formula, case, method, vibrational frequency of Cl in the fixed host (lowest of three modes) [cm⁻¹], vibrational frequency of Cl in the fixed host (middle of three modes) [cm⁻¹], vibrational frequency of Cl in the fixed host (highest of three modes) [cm⁻¹]
atomic Cl on the Cu(100) surface, "1.7 Cl atoms/nm², most stable site", rev-vdW-DF2, 39, 74, 186